Computed values

M05 gives GaAlSb2 (space group R3m) a calculated band gap of 1.53 eV. evGW0@r2SCAN predicts that SrLiNaSiO4 (space group I-4) (-3% biaxial strain in the (001) plane) has a calculated band gap of 7.63 eV. BLYP+SOC predicts that Pt4VMnHf2 (space group Cmmm) has a magnetic moment of 0.65 μB/atom. rVV10 gives VSnS3Se (space group P3m1) a volume of 21.0 Å³/atom. PET-OMat-S (machine-learned potential) predicts that TlMgSbCl6 (space group P312) has a volume of 31.8 Å³/atom. r2SCAN meta-GGA gives CaMgPd2O6 (space group Amm2) (remark: without LO-TO splitting) a highest zone-center phonon of 685 cm-1. PET-MAD-S 1.6 (machine-learned potential) gives KIF (space group I4/mmm) a lowest optical phonon at the zone centre (negative if imaginary) of 46.56 cm⁻¹. r2SCAN meta-GGA gives LiCdInSe3 (space group Cm) (+2.4% biaxial strain in the (001) plane) a static dielectric constant of 9.3. DFT (PBEsol) gives PbCr5 (space group Cmmm) (remark: doubtful) a longitudinal speed of sound in a polycrystal of 5.071 km/s, a transverse speed of sound in a polycrystal of 2.717 km/s and an elastic Debye temperature of 379.9 K. DFT (PBEsol) gives ordered Mg0.5Cd0.25Zn0.25Se0.75S0.25 (space group Cm) a hole mass (harmonic mean over directions) of 0.451 m_e, a shear modulus (Hill average) of 17.42 GPa, a Young's modulus (Hill average) of 47.21 GPa, a highest zone-centre vibration of the computed cell of 335.6 cm⁻¹, an energy of mixing from Mg2CdZnSe4 and Mg2CdZnS4 in the Cm structure of -7.509 meV/atom and a Poisson's ratio (Hill average) of 0.355. r2SCAN meta-GGA gives MgTl2SiS4 (space group I-42m) a volume of 24.2 Å³/atom. r2SCAN meta-GGA predicts that ordered Sr0.5Ca0.5Te (space group R-3m) has a volume of 35.1 Å³/atom. r2SCAN+D3(BJ) gives CaS3 (space group P-421m) a volume of 20.0 Å³/atom. r2SCAN meta-GGA predicts that AgPF4 (space group P4/mmm) has a calculated smallest direct gap of 1.812 eV. vdW-DF2 predicts that ZrTiAu (space group Imma) (on the lattice of ZrTiIr) has a density of states within about 0.2 eV of the Fermi level of 1.405 states/eV per atom. r2SCAN+D3(BJ) predicts that InS (space group R-3m) (-1% biaxial strain in the (0001) plane) has a strain normal to the (0001) plane of 0.707 %.